Q: What does HSE03 give for the (001) surface of AlW4Se8 (F-43m, no. 216) (d_slab = 10.1 Å)?
A: The calculated band gap is 0.00 eV.

Q: What does HSE06 hybrid DFT give for the (101) surface of Ag5Au (P4/mmm, no. 123) (d_slab = 11.2 Å)?
A: The calculated band gap is 0.00 eV.

Task: estimate the DFT-LDA result for the (010) surface of Ta3O7F (Cmmm) (5.3 Å film).
Answer: calculated band gap 2.30 eV

Q: What does HSE06+D3(BJ) give for ytterbium oxybromide (P4/nmm, no. 129) (remark: 4f levels left out)?
A: The calculated band gap is 5.50 eV.

Task: estimate the TM result for ZnCsAs (C2/m, no. 12).
Answer: calculated band gap 1.08 eV

Task: estimate the MS-B86bl result for Rh2ThB2C (I4/mmm, no. 139).
Answer: calculated band gap 0.00 eV

Task: estimate the HSE03 result for the (001) surface of WTa10 (C2/m, no. 12) (d_slab = 12.3 Å).
Answer: calculated band gap 0.00 eV

Q: What does HSE06 hybrid DFT give for SnHfSr2Ba2S8 (Pm, no. 6)?
A: The calculated band gap is 3.49 eV.

Q: What does HSE06 hybrid DFT give for the (100) surface of GaZn2PN4 (I-4, no. 82) (d_slab = 11.1 Å)?
A: The calculated band gap is 1.94 eV.

Task: estimate the HISS result for the (11-20) surface of CaBSi (P-6m2, no. 187) (d_slab = 10.6 Å).
Answer: calculated band gap 0.00 eV

Q: What does HISS+SOC give for the (100) surface of BiBaS2F (P4/nmm, no. 129) (d_slab = 10.5 Å)?
A: The calculated band gap is 0.16 eV.

Task: estimate the GGA-PBEsol result for the (100) surface of GaCu2Y2 (C2/c, no. 15) (d_slab = 9.1 Å).
Answer: calculated band gap 0.00 eV

Q: What does PBEsol+DMFT give for a thin film exposing the (001) face of Al12Cr (approximately 8 Å thick)?
A: The calculated band gap is 0.00 eV.

Q: What does r2SCAN meta-GGA give for the (010) surface of Ni5Fe4 (Immm, no. 71) (d_slab = 8.8 Å)?
A: The calculated band gap is 0.00 eV.

Task: estimate the HSE06 hybrid DFT result for the (111) surface of Y6In2C (Fm-3m) (22.4 Å film).
Answer: calculated band gap 0.00 eV

Task: estimate the DFT-LDA result for the (110) surface of MoTa3Si2 (Fmm2, no. 42) (d_slab = 8.7 Å).
Answer: calculated band gap 0.00 eV

When NbNi2Ga (Fm-3m) is measured, the band gap is 0 eV (Heusler, a metal, no gap).
Task: estimate the DFT-LDA result for Heusler NbNi2Ga (Fm-3m).
Answer: calculated band gap 0.00 eV

Task: estimate the r2SCAN meta-GGA result for Au5AgO4 (C2/m, no. 12).
Answer: calculated band gap 0.00 eV

Q: What does DFT-LDA give for the (001) surface of Sc3Se (Cmcm) (4.2 Å film)?
A: The calculated band gap is 0.00 eV.

Q: What does DFT-LDA give for Zn4CdMgO6 (Cmmm, no. 65)?
A: The calculated band gap is 0.28 eV.

Q: What does MVS give for TiZr2HfTe8 (P2/m, no. 10)?
A: The calculated band gap is 0.00 eV.

Q: What does HSE06 hybrid DFT give for the (10-10) surface of Co3Fe2Ge (P-3m1, no. 164) (d_slab = 10.3 Å)?
A: The calculated band gap is 0.00 eV.

Task: estimate the r2SCAN meta-GGA result for GaTi (I4_1/amd, no. 141).
Answer: calculated band gap 0.00 eV

Task: estimate the HSEsol result for an atomically thin sheet of SbS2 (C2/m, no. 12) (1L).
Answer: calculated band gap 2.10 eV

Task: estimate the HSE06 hybrid DFT result for the (110) surface of Ca3Ag2Zn (P4/mmm) (5.1 Å film).
Answer: calculated band gap 0.00 eV

Task: estimate the rev-vdW-DF2 result for a sheet of Hf2Zr3S7Se3 (Cm) (1 layer).
Answer: calculated band gap 0.83 eV

Q: What does HSE06 hybrid DFT give for a (110) film of Ta3MnRu2 (about 9 Å thick, with Fe for the outermost Mn)?
A: The calculated band gap is 0.00 eV.

Task: estimate the HSE06+D3(BJ) result for GaInSe3 (C2/m, no. 12).
Answer: calculated band gap 1.48 eV

Task: estimate the GGA-PBEsol result for ordered Sn0.5Si0.375Ge0.125 (P3m1, no. 156) (remark: doubtful: the gap is so narrow that the bands may be crossed or inverted).
Answer: calculated band gap 0.06 eV

Q: What does HISS give for Cr6W7 (R-3m, no. 166)?
A: The calculated band gap is 0.00 eV.

Q: What does r2SCAN meta-GGA give for La2Mg2Sb2O (I4/mmm, no. 139)?
A: The calculated band gap is 0.00 eV.

Q: What does GGA-PBEsol give for the (101) surface of SnCu2Sc2 (P4/mbm, no. 127) (d_slab = 7.8 Å)?
A: The calculated band gap is 0.00 eV.